DFT results

compound & case & method & remark & transition level ε(0/−) measured down from the CBM [eV] & transition level ε(−/2−) measured down from the CBM [eV] & transition level ε(0/−) measured from the VBM [eV] & transition level ε(−/2−) measured from the VBM [eV] \\
\hline
interstitial O in amorphous InGaZnO4 & at a site where it rests at charge 0 as a peroxide ion, with O bonded to Ga at 1.86 Å, Ga at 2.25 Å, and O bonded to Zn at 1.92 Å & HISS & a learned potential made the glass; not checked against measurements, and a related check on crystals missed; a single hole may be bound too weakly; one site in one model; includes a lasting rearrangement of the glass & 1.60 & 1.81 & 1.79 & 1.59 \\